Computed values

Crystal  Space group  Case  Method  Remark  Result  measured
IrU2C2  #139  neutral hydrogen interstitial defect (H_i), 25-atom cell  OFR2  -  N(E) within ~0.4 eV of E_F 1.198 states/eV per atom; spin polarization ratio near the Fermi energy 55.88 %; net μ_spin per cell 10.04 μ_B; largest single-site spin moment (m_max) 1.177 μ_B  -
FeIrCaGe2  #119  -  GGA-PBEsol  -  lowest zone-center optical phonon frequency (negative if imaginary) 109.6 1/cm  -
zeta′-SnAu5  -  -  r²SCAN  -  E_form -0.01 eV per atom  formation enthalpy -34.8 kJ/mol, or -0.0601 eV/atom (ζ′, hcp)
MnSr2Ge2O7 melilite  -  neutral vacancy on the oxygen sublattice (V_O) (site 1 of 3), 48-atom cell  r²SCAN+rVV10  -  net μ_spin per cell 20 μ_B; largest single-site spin moment (m_max) 4.205 μ_B  -
Fe6B2Si  Immm  Co substituting for Fe (10-fold site), 1 in 24  GGA-PBEsol  -  N(E) within ~0.4 eV of E_F 1.004 states/eV per atom; spin polarization ratio near the Fermi energy -12.44 %; net μ_spin per cell 33.53 μ_B; largest single-site spin moment (m_max) 1.711 μ_B  -
Fe5Ga  C2/m  (100) surface, 3.4 Å film  HSE  doubtful: it includes the strain energy of another functional's geometry  surface energy 2.01 J/m²  -
Ir3Mo  #194  chromium on the iridium site (Cr_Ir), 1 in 18  r²SCAN+rVV10  -  energy of substitution 0.28 eV  -
Zn4CdS5  #44  (100) surface plane, 7.7 Å film  r²SCAN  -  surface energy 0.50 J/m²  -
In3Mg4  #71  -  MGGAC  -  N(E) within ~0.2 eV of E_F 0.368 states/eV per atom  -
Pt3Mn  #194  (0001) surface plane, 4.5 Å film  r²SCAN  -  vacuum work function 5.10 eV  -
Nb2CSe2  #164  neutral vacancy on the niobium sublattice (V_Nb), 35-atom cell  rVV10  -  N(E) within ~0.4 eV of E_F 0.389 states/eV per atom  -
ZnHgBe2Se4  #8  (010) surface plane, 7.7 Å film  GGA-PBEsol  -  surface energy 0.27 J/m²  -
Al12NbTaTi2  #123  -  BEEF-vdW  -  N(E) within ~0.4 eV of E_F 0.314 states/eV per atom  -
HfGeO4 (hafnium germanate)  #141  -  DFT-LDA  -  E_form -2.97 eV per atom  -
Pt2FeTi  #123  ruthenium on the iron site (Ru_Fe), 1 in 8  MACE-MPA-0 (machine-learned potential)  -  energy of substitution -0.06 eV  -
HfTi3Ge4  Pmmm  neutral Ti vacancy (next to 8 Ge and 4 Ti), 32-atom cell, from the pure elements  r²SCAN  -  ΔE_f 2.20 eV  -
Li3AlGa2S6  Cm  -  GGA-PBEsol  -  compression modulus 63 GPa  -
Ti2PbCaO6  #38  neutral vacancy on the oxygen sublattice (V_O) (site 1 of 4), 30-atom cell, from the pure elements  SevenNet-0 (machine-learned potential)  -  ΔE_f 5.20 eV  -
Sc6SiSe5  -  thin film exposing the (010) face, about 12 Å thick ({110} on the underlying cubic axes), with Al for the outermost Sc  HSE  -  N(E) within ~0.2 eV of E_F 0.264 states/eV per atom  -
Ni2Ir2ZrHf  #6  -  GGA-PBEsol  -  N(E) within ~0.4 eV of E_F 0.740 states/eV per atom; ΔE_mix vs. Cmcm HfIrNi and Cmcm ZrIrNi 0.417 meV atom⁻¹  -
Nb2Ti4CN5  #12  (100) surface plane, 13.6 Å film  r²SCAN  -  N(E) within ~0.2 eV of E_F 0.416 states/eV per atom  -
Pt7Ti  #139  (100) surface plane, 9.7 Å film  MACE-MPA-0 (machine-learned potential)  -  surface energy 2.15 J/m²  -
CoRuSrAs2  #119  barium on the strontium site (Ba_Sr), 1 in 5  SCAN+rVV10  doubtful: it includes the strain energy of another functional's geometry  energy of substitution -0.05 eV  -
TlAg2AsS4  #23  (010) surface plane, 13.6 Å film  HSE  -  electron affinity χ 3.80 eV  -
InHf4Te8  #166  neutral vacancy on the hafnium sublattice (V_Hf) (site 1 of 2), 26-atom cell, from the pure elements  GGA-PBEsol  doubtful  ΔE_f 2.43 eV  -
Hf2WGa2  P4/mbm  (100) surface, 13.8 Å film  DFT-LDA  -  N(E) within ~0.2 eV of E_F 0.864 states/eV per atom  -
Ir2AgZn9  P4/mmm  -  HSE  -  N(E) within ~0.4 eV of E_F 0.232 states/eV per atom  -
MgZn5GeO8  Immm  -  GGA-PBEsol  -  average high-frequency dielectric constant 4.401; static refractive index n(0) averaged over directions 2.098  -
Ni4Pt  #87  (110) surface plane, 4.0 Å film  HISS  -  net magnetization 0.82 μB/atom  -
MoAl2  Cmcm  (001) surface, 5.5 Å film  DFT-LDA  -  N(E) within ~0.2 eV of E_F 0.976 states/eV per atom  -
Ti3HfC2  #164  -  vdW-DF3-opt2  -  N(E) within ~0.4 eV of E_F 0.854 states/eV per atom  -
Ca6S5  #12  nitrogen on the sulfur site (N_S) (site 3 of 3), 1 in 15  r²SCAN  -  lattice constant a 6.920 Å; lattice constant b 11.97 Å; lattice parameter c 6.902 Å; average distance from the dopant site to its 6 nearest neighbors 2.548 Å; relative change in volume per atom -1.926 %  -